LAK gives AuNa2Sn3 in P6_3/mmc (r2SCAN-relaxed structure) an average carrier speed at the Fermi level of 5.76 ×10⁵ m/s.

PBEsol gives BaCuSn2 in Cmcm (DFT-r2SCAN optimised structure, c0 < a0 < b0) an average carrier speed at the Fermi level of 6.54 ×10⁵ m/s.

r2SCAN predicts that zirconium diarsenide in Pnma (r2SCAN-optimized geometry with lattice parameters b < a < c) has an average carrier speed at the Fermi level of 4.95 ×10⁵ m/s.

r2SCAN + SOC gives MgRu2Sc3 in P4/mmm (r2SCAN-relaxed structure) an average carrier speed at the Fermi level of 5.43 ×10⁵ m/s.

LAK predicts that perovskite LaO3Pd (DFT-r2SCAN optimised structure, c0 < a0 < b0) has an average carrier speed at the Fermi level of 4.54 ×10⁵ m/s.

PBEsol predicts that pyrite-type platinum dibismuthide in Pa-3 (r2SCAN-relaxed structure) (remark: without dispersion, so weakly bound layers or chains may lie too far apart) has an average carrier speed at the Fermi level of 6.70 ×10⁵ m/s.

HSE06 gives Ca2Ni12As7 in P-6 (r2SCAN structure) an average carrier speed at the Fermi level of 3.77 ×10⁵ m/s.

r2SCAN + SOC predicts that TiAl3-type Ga3Hf (r2SCAN-relaxed structure) has an average carrier speed at the Fermi level of 9.40 ×10⁵ m/s.

PBEsol predicts that AuGeNa in Imm2 (crystal structure from r²SCAN, cell edges a, b, c in order of increasing length) has an average carrier speed at the Fermi level of 8.01 ×10⁵ m/s.

LAK predicts that AlCTa2 MAX phase in P6_3/mmc (r2SCAN-relaxed structure) has an average carrier speed at the Fermi level of 7.37 ×10⁵ m/s.

HSE06 predicts that BaCu2P4 in Fddd (crystal structure from r²SCAN, cell edges a, b, c in order of increasing length) (remark: its Fermi surface is small, so slight doping could change this greatly) has an average carrier speed at the Fermi level of 3.47 ×10⁵ m/s.

HSE06 gives InLu2Ni2 in Cmmm (DFT-r2SCAN optimised structure, c0 < a0 < b0) an average carrier speed at the Fermi level of 7.48 ×10⁵ m/s.

LAK predicts that Ca5Pd6Ge6 in Im-3m (r2SCAN structure) has an average carrier speed at the Fermi level of 6.75 ×10⁵ m/s.

HSE06 predicts that HfSiV in P4/nmm (r2SCAN-relaxed structure) has an average carrier speed at the Fermi level of 6.23 ×10⁵ m/s.

r2SCAN + SOC gives CsCl-type LuPd in Pm-3m (r2SCAN structure) an average carrier speed at the Fermi level of 8.60 ×10⁵ m/s.

r2SCAN predicts that Ir3MgSi7 in R-3c (r2SCAN-relaxed structure) has an average carrier speed at the Fermi level of 4.33 ×10⁵ m/s.